{"formula": "gamma TiAl", "case": "As_Al, 6.25% As substitution", "xc": "vdW-DF-C09", "density of states within about 0.4 eV of the Fermi level [states/eV per atom]": 0.841}